Calculated properties

Task: estimate the DFT (r2SCAN) result for an O atom (bonded to 1 Ga and 2 Zn; to 1 In, 1 Ga and 2 Zn without the defect; 3.26 Å from the defect) at an O vacancy holding two H (charge 0; as two H on metals; the missing O was bonded to 1 In, 1 Ga and 1 Zn; nearest metals Zn at 2.1 Å, In at 2.1 Å, Zn at 2.7 Å, Ga at 3.0 Å and Ga at 3.1 Å) in melt-quenched amorphous InGaZnO4 (quench rate 3 K/ps) (remark: such values missed their lab check; a learned potential made the glass).
Answer: nuclear quadrupole coupling constant C_Q of ¹⁷O 4.52 MHz and asymmetry parameter of the nuclear quadrupole interaction 0.08

Task: estimate the HSE06 on r2SCAN geometries result for an O atom (bonded to 3 In; 3.94 Å from the defect) at an O vacancy holding one H (charge -1; as H on metal; the missing O was bonded to 1 In, 1 Ga and 1 Zn; nearest metals In at 2.2 Å, In at 2.6 Å, Ga at 3.3 Å, Zn at 3.6 Å and Ga at 3.8 Å) in amorphous mixed oxide of indium, gallium and zinc in the atomic proportions 2:1:1 (remark: such values missed their lab check; a learned potential made the glass; it may ionize in a larger cell; metals trap two of the electrons, and in HSE06 such forms are almost never as stable as charge +1; includes a lasting rearrangement of the glass).
Answer: nuclear quadrupole coupling constant C_Q of ¹⁷O 2.93 MHz

Task: estimate the LAK on r2SCAN geometries result for an O atom (bonded to 2 In and 2 Zn; 3.08 Å from the defect) at an O vacancy holding one H (charge +1; as H on metal; the missing O was bonded to 1 In, 1 Ga and 2 Zn; nearest metals Zn at 2.0 Å, Zn at 2.0 Å, In at 2.5 Å, Ga at 2.9 Å and Ga at 3.2 Å) in amorphous mixed oxide of indium, gallium and zinc in the atomic proportions 3:1:2 (remark: such values missed their lab check; a learned potential made the glass; the sign means little, as η is near 1).
Answer: nuclear quadrupole coupling constant C_Q of ¹⁷O -1.34 MHz

Task: estimate the LAK on r2SCAN geometries result for an O atom (bonded to 1 In, 1 Ga and 2 Zn; 3.26 Å from the defect) at interstitial H (charge -1; as H on metal; nearest metals Zn at 1.5 Å, In at 2.0 Å, In at 3.3 Å, Zn at 3.6 Å and In at 3.7 Å) in amorphous In-Ga-Zn oxide (In:Ga:Zn = 1:1:2) (remark: such values missed their lab check; a learned potential made the glass; usually not the lowest form at this charge; includes a lasting rearrangement of the glass).
Answer: nuclear quadrupole coupling constant C_Q of ¹⁷O 2.26 MHz

Task: estimate the DFT (r2SCAN) result for an O atom (bonded to 1 Ga and 3 Zn; 2.79 Å from the defect) at an O vacancy holding two H (charge +2; as one H on metal and a hydroxyl; the missing O was bonded to 1 Ga and 3 Zn; nearest metals Ga at 1.7 Å, Zn at 2.0 Å, Zn at 2.1 Å, Zn at 2.4 Å and Ga at 3.3 Å) in amorphous In-Ga-Zn oxide (In:Ga:Zn = 1:3:6) (remark: such values missed their lab check; a learned potential made the glass; includes a lasting rearrangement of the glass).
Answer: nuclear quadrupole coupling constant C_Q of ¹⁷O -2.26 MHz and asymmetry parameter of the nuclear quadrupole interaction 0.18

Q: What does HSE06 on r2SCAN geometries give for an O atom (bonded to 3 In and 1 Zn; 3.89 Å from the defect) at interstitial H (charge -1; as a hydroxyl; nearest metals In at 2.5 Å, In at 2.6 Å, In at 2.6 Å, In at 2.7 Å and Zn at 3.4 Å) in amorphous In-Ga-Zn oxide (In:Ga:Zn = 5:1:3) (remark: such values missed their lab check; a learned potential made the glass; it may ionize in a larger cell; metals trap two of the electrons, and in HSE06 such forms are almost never as stable as charge +1; includes a lasting rearrangement of the glass)?
A: The nuclear quadrupole coupling constant C_Q of ¹⁷O is -2.25 MHz.

Task: estimate the DFT (r2SCAN) result for an O atom (neighbours Zn at 1.96 Å (which has 4 O), In at 2.03 Å (5 O), In at 2.13 Å (5 O); 2.53 Å from the defect) at an O vacancy (charge +2; the missing O was bonded to 4 In; nearest metals In at 2.1 Å, In at 2.3 Å, In at 2.6 Å, In at 2.7 Å and Zn at 3.0 Å) in amorphous In-Zn oxide (In:Zn = 1:1) (remark: such values missed their lab check; a learned potential made the glass; includes a lasting rearrangement of the glass).
Answer: nuclear quadrupole coupling constant C_Q of ¹⁷O 5.29 MHz and asymmetry parameter of the nuclear quadrupole interaction 0.12

Task: estimate the HSE06 on r2SCAN geometries result for an O atom (bonded to 4 In; 3.35 Å from the defect) at an O vacancy holding one H (charge -1; as H on metal; the missing O was bonded to 3 In; nearest metals In at 1.8 Å, In at 1.9 Å, In at 2.2 Å, In at 3.5 Å and In at 3.5 Å) in In2O3 (amorphous) (remark: such values missed their lab check; a learned potential made the glass; it may ionize in a larger cell; metals trap two of the electrons, and in HSE06 such forms are almost never as stable as charge +1).
Answer: nuclear quadrupole coupling constant C_Q of ¹⁷O 2.08 MHz

Q: What does DFT (r2SCAN) give for an O atom (bonded to 3 In and 1 Ga; 3.23 Å from the defect) at interstitial H (charge -1; as a hydroxyl; nearest metals In at 2.6 Å, In at 2.6 Å, In at 2.7 Å, Ga at 2.8 Å and Ga at 2.9 Å) in amorphous In-Ga oxide (In:Ga = 3:1) (remark: such values missed their lab check; a learned potential made the glass; it may ionize in a larger cell; metals trap two of the electrons, and in HSE06 such forms are almost never as stable as charge +1)?
A: The nuclear quadrupole coupling constant C_Q of ¹⁷O is 3.74 MHz and the asymmetry parameter of the nuclear quadrupole interaction is 0.74.

Task: estimate the HSE06 on r2SCAN geometries result for an O atom (bonded to 3 In; 3.46 Å from the defect) at interstitial H (charge +1; as a hydroxyl; nearest metals Ga at 2.4 Å, In at 2.6 Å, In at 2.9 Å, Zn at 3.0 Å and Ga at 3.1 Å) in amorphous In-Ga-Zn oxide (In:Ga:Zn = 2:3:1) (remark: such values missed their lab check; a learned potential made the glass; includes a lasting rearrangement of the glass; the sign means little, as η is near 1).
Answer: nuclear quadrupole coupling constant C_Q of ¹⁷O 4.00 MHz

Q: What does HSE06 on r2SCAN geometries give for an O atom (bonded to 1 In and 3 Zn; 3.90 Å from the defect) at an O vacancy (charge +2; the missing O was bonded to 3 In; nearest metals In at 2.1 Å, In at 2.3 Å, In at 2.9 Å, Zn at 2.9 Å and Zn at 3.1 Å) in a-In-Zn-O (cation ratio In:Zn = 1:5) (remark: such values missed their lab check; a learned potential made the glass; includes a lasting rearrangement of the glass)?
A: The nuclear quadrupole coupling constant C_Q of ¹⁷O is 2.81 MHz.

Q: What does LAK on r2SCAN geometries give for an O atom (bonded to 2 In and 2 Zn; 2.66 Å from the defect) at interstitial H (charge +1; as a hydroxyl; nearest metals Zn at 2.4 Å, In at 2.5 Å, In at 2.6 Å, In at 2.7 Å and In at 2.7 Å) in amorphous mixed oxide of indium, gallium and zinc in the atomic proportions 4:1:1 (remark: such values missed their lab check; a learned potential made the glass)?
A: The nuclear quadrupole coupling constant C_Q of ¹⁷O is 2.26 MHz.

Q: What does DFT (r2SCAN) give for an O atom (bonded to 2 In and 1 Ga; 3.27 Å from the defect) at an O vacancy holding two H (charge +2; as one H on metal and a hydroxyl; the missing O was bonded to 3 In; nearest metals In at 2.1 Å, In at 2.5 Å, Zn at 2.8 Å, In at 2.9 Å and Zn at 3.4 Å) in amorphous mixed oxide of indium, gallium and zinc in the atomic proportions 4:2:3 (remark: such values missed their lab check; a learned potential made the glass)?
A: The nuclear quadrupole coupling constant C_Q of ¹⁷O is 5.28 MHz and the asymmetry parameter of the nuclear quadrupole interaction is 0.09.

Q: What does HSE06 on r2SCAN geometries give for an O atom (bonded to 2 In and 1 Ga; 3.00 Å from the defect) at an O vacancy holding one H (charge +1; as H on metal; the missing O was bonded to 2 In and 2 Ga; nearest metals In at 2.2 Å, Ga at 2.4 Å, Ga at 2.4 Å, In at 2.8 Å and Ga at 3.4 Å) in amorphous In-Ga oxide (In:Ga = 1:1) (remark: such values missed their lab check; a learned potential made the glass)?
A: The nuclear quadrupole coupling constant C_Q of ¹⁷O is 6.25 MHz.

Q: What does DFT (r2SCAN) give for an O atom (bonded to 2 In and 2 Zn; 3.93 Å from the defect) at an O vacancy holding one H (charge +1; as H on metal; the missing O was bonded to 1 In and 3 Zn; nearest metals Zn at 1.8 Å, In at 2.1 Å, Zn at 2.4 Å, Zn at 2.4 Å and In at 3.6 Å) in amorphous mixed oxide of indium, gallium and zinc in the atomic proportions 5:1:6 (remark: such values missed their lab check; a learned potential made the glass)?
A: The nuclear quadrupole coupling constant C_Q of ¹⁷O is -3.08 MHz and the asymmetry parameter of the nuclear quadrupole interaction is 0.15.

Task: estimate the HSE06 on r2SCAN geometries result for an O atom (bonded to 1 In, 1 Ga and 1 Zn; 2.47 Å from the defect) at an O vacancy (charge 0; the missing O was bonded to 2 In and 2 Zn; nearest metals Zn at 1.8 Å, In at 1.9 Å, Zn at 2.2 Å, In at 2.5 Å and In at 2.9 Å) in amorphous mixed oxide of indium, gallium and zinc in the atomic proportions 2:1:2 (remark: such values missed their lab check; a learned potential made the glass; it may ionize in a larger cell).
Answer: nuclear quadrupole coupling constant C_Q of ¹⁷O -2.58 MHz